Simulation summary

formula, case, method, remark, result
the reaction Ru(chd)(CO)3* → Ru(CO)3* + chd* on Ru(0001), "chd: 1,3-cyclohexadiene", harmonic transition-state theory on r2SCAN+rVV10//rev-vdW-DF2, "the same calculation in rev-vdW-DF2 missed its lab check on barriers; a ligand is bound by another atom than usual; only an estimate, as no saddle converged", "common logarithm of the rate constant of the back reaction in s⁻¹ per site, at 300 °C and unit coverages -6.5"
the reaction N2O* → NO* + N* on Ir(111) precovered with 1.9 (MeCp) per nm², 1.61 nm² cell, harmonic transition-state theory on RPBE//rev-vdW-DF2, "the barrier may be too high, as the path starts above the reactants' lowest state", "common logarithm of the rate constant of the back reaction in s⁻¹ per site, at 300 °C and unit coverages 1.7; decadic logarithm of the reactive sticking coefficient at 300 °C in the absence of blocking by the layer -8.2"
CH₃CH₂OH* → CH₂CH₂OH* + H* on Mo(110) already carrying 5.3 × 10¹⁴ I adatoms/cm², surface cell area 1.12 nm², harmonic transition-state theory on r2SCAN+rVV10//rev-vdW-DF2, "the same calculation in rev-vdW-DF2 missed its lab check on clean surfaces' barriers; the barrier may be too high, as the path starts above the reactants' lowest state", "common logarithm of the rate constant of the back reaction in s⁻¹ per site, at 300 °C and unit coverages 3.2; decadic logarithm of the reactive sticking coefficient at 300 °C in the absence of blocking by the layer -6.6"
reaction Al(CH3CH(CH2)CH3)2(hfac)* → Al(CH3CH(CH2)CH3)(hfac)* + CH3CH(CH2)CH3* on Al/Cu-terminated θ-CuAl2(101), hfac: hexafluoroacetylacetonate, harmonic transition-state theory on optB88-vdW//rev-vdW-DF2, "the same calculation in rev-vdW-DF2 missed its lab check on barriers; the barrier may be far too high, as the top wasn't joined to the reactant; no saddle, as the path falls straight to the products; further bonds break past the saddle", "common logarithm of the rate constant of the back reaction in s⁻¹ per site, at 300 °C and unit coverages 4.5; log10 of the reaction probability per incident gas molecule at 300 °C 0.0"
decomposition of adsorbed Ru(PF₃)₃ to adsorbed Ru(PF₃)₂ and adsorbed PF₃ on Al/Ru-terminated RuAl(110), -, harmonic transition-state theory on RPBE//rev-vdW-DF2, a pose with a barely broken bond is lower, "common logarithm of the rate constant of the back reaction in s⁻¹ per site, at 300 °C and unit coverages 5.5"
the reaction RhO(hfac)* → Rh(hfac)* + O* on Rh(100), hfac: hexafluoroacetylacetonate, harmonic transition-state theory on optB88-vdW//rev-vdW-DF2, the same calculation in rev-vdW-DF2 missed its lab check on barriers; a bond is so stretched that an adsorbate may be little more than its pieces, "common logarithm of the rate constant of the back reaction in s⁻¹ per site, at 300 °C and unit coverages 9.4"